TiN in Fm-3m, cleavage through a sheet of Ta on Ti sites in the (100) plane, 2.79 Ta per nm² or 1 per 4 primitive cells of the plane, neutral cell, cut between atomic planes 2.12 Å apart, with Ti and N outermost on both sides by PBEsol on rescaled r²SCAN geometries (remark: not checked against measurements) => change in relaxed work of separation per Ta atom (bulk-to-surface segregation energy, negative if embrittling) -0.20 eV, relaxed (W_sep − W_sep,pure)/W_sep,pure -3.1 %, ideal work of separation to form two relaxed surfaces 2.89 J/m2